DFT-PBEsol gives a V_{Pd}⁰ center in TlPdF₃ (Pm3̄m) (supercell size: 40 atoms, reference: pure elements) a formation energy E_f of -1.08 eV. rVV10 gives a P_{S} center (site 2 of 2) in SeS (P2₁2₁2₁) (1 of 16 replaced) a total spin moment per cell of 1 μ_B and a highest spin moment of any atom of 0.225 μ_B. HSE12s gives the (110) surface of CdSn₄Te₅ (I4) (7.0-Å-thick slab) (remark: doubtful: this k-mesh is coarse for a metal) an electron affinity χ of 3.70 eV. DFT-r2SCAN predicts that the (010) surface of Mg2Zn2Se3Te (Cm) (4.2 Å film) has a surface energy per unit area of 0.36 J/m2. DFT-PBEsol predicts that Ti₅RhSb₂ (I4/mcm) has a heat of formation of -0.57 eV atom⁻¹. r²SCAN+D3(BJ)+SOC predicts that the (112̄0) surface of BaRhPd₂Ga₄ (R3̄m) (10.6-Å-thick slab) has a density of states within about 0.2 eV of the Fermi energy of 0.601 states/eV per atom. DFT-PBEsol gives Hf₄Cr₂CN₅ (P3̄m1) a density of states within about 0.4 eV of the Fermi energy of 0.322 states/eV per atom, an electron spin polarization in an energy window around EF of 2.52 % and a highest spin moment of any atom of 2.071 μ_B. HSE12s predicts that a film with its surfaces parallel to the (010) planes of La₆Ag₅Al (~8 Å slab cut parallel to {110} of the cubic parent structure, with Mg occupying the outermost Ag sites) (remark: doubtful) has a density of states within about 0.2 eV of the Fermi energy of 1.006 states/eV per atom. r²SCAN+D3(BJ)-ATM gives a V_{Ti}⁰ center (site 2 of 3) in Ti₁₀Si₇ (P3̄1m) (supercell size: 34 atoms) a density of states within about 0.4 eV of the Fermi energy of 0.690 states/eV per atom. PET-OMat-S (machine-learned potential) gives the (100) surface of TiAgIn (C2/m) (21.4-Å-thick slab) a surface energy per unit area of 1.09 J/m2. r²SCAN+rVV10 predicts that a Sb_{Se} center (site 2 of 3) in ordered GeS₀.₂₅Se₀.₇₅ (Pc) (1 of 12 replaced) has a lattice parameter along the a axis of 5.925 Å, a cell length b of 10.81 Å, a unit cell dimension c of 5.915 Å, an average nearest-neighbor distance at the 3-coordinate dopant site of 2.703 Å and a ΔV_atom/V_atom of 0.401 %. DFT-PBEsol gives the (100) surface of ordered CuIn₀.₅Al₀.₅S₂ (I4̄2m) (10.8-Å-thick slab) an E_vac − E_VBM of 4.82 eV. HSE12s predicts that ZnIn₄P₄S (R3m) has a theoretical band gap of 1.41 eV. DFT-HSE06 predicts that a neutral Ba vacancy in Ba2Ag6As5 (I4/mmm) (26-atom cell) has a density of states within about 0.4 eV of the Fermi energy of 0.253 states/eV per atom. BLYP gives PdAu₂In (P4/mmm) a density of states within about 0.4 eV of the Fermi energy of 0.397 states/eV per atom. DFT-r2SCAN gives Cd substituting for In in Sc2InAlC (P4/mmm) (1 in 6) a density of states within about 0.4 eV of the Fermi energy of 0.281 states/eV per atom. r²SCAN-L predicts that a V_{In}⁰ center (14-fold site) in Mg₂Pd₄In₃ (P3̄m1) (supercell size: 36 atoms) has a density of states within about 0.4 eV of the Fermi energy of 0.369 states/eV per atom. TM gives a V_{Pt}⁰ center (next to 4 Pt and 8 Zn) in RhPt₅Zn₆ (P2/m) (supercell size: 24 atoms) a density of states within about 0.4 eV of the Fermi energy of 0.281 states/eV per atom. optB88-vdW predicts that a Ge_{P} center (site 2 of 2) in BaH₂SiP₄O₁₄ (P1̄) (1 of 8 replaced) (remark: doubtful: it includes the strain energy of another functional's geometry) has an energy of substitution of 4.97 eV. DFT-r2SCAN predicts that a Nb_{Mo}⁰ center in Hf₂NbMo₃ (R3̄m) (supercell size: 24 atoms) has a density of states within about 0.4 eV of the Fermi energy of 0.752 states/eV per atom. DFT-r2SCAN gives the (101̄0) surface of ordered Ta₀.₅Nb₀.₅N (P6̄2m) (14.6-Å-thick slab) a theoretical band gap of 0.00 eV. DFT-HSE06 gives Nb2Mn3Al (P63/mmc) (remark: doubtful: it includes the strain energy of another functional's geometry) a heat of formation of 0.39 eV atom⁻¹. optB88-vdW gives a Hg_{Cd} center (next to 2 Se and 2 Te) in MgCd₂SeTe₂ (Imm2) (1 of 10 replaced) (remark: doubtful: it includes the strain energy of another functional's geometry) an energy of substitution of 0.52 eV. MACE-MPA-0 (machine-learned potential) predicts that CsCaSbBr₆ (P312) (remark: without LO-TO splitting) has an ω_max(Γ) of 213 cm^-1.